At the PET-OMat-S (machine-learned potential) level, RbNaBr2 in R-3m shows a lowest zone-center optical phonon frequency (negative if imaginary) of 61.86 cm^-1. At the r²SCAN+SOC level, BaAuZn2 in R3m shows an average volume per atom of 25.2 Å³ per atom.